Computed values

Compound; Case; Method; Remark; Result
Cl diffusion in bulk Cu; -; GGA-PBEsol; the same calculation in r2SCAN missed its lab check; activation energy of diffusion, Ea, with any defect formation energy included 1.60 eV
bare W(110) surface; "reaction MoO2Cl2 → MoO2Cl2* (between the inhibitors) at a full inhibitor layer of acetylacetone (enol) (bound by Hacac → C5H7O2* + ½ H2; 2.7 per nm²), 1.48 nm² of surface per supercell"; r2SCAN+rVV10; "not checked against measurements; the top may be a constrained point on the way into the layer"; "saddle-point energy relative to the isolated reactants -0.27 eV; activation energy from the adsorbed state 0.37 eV"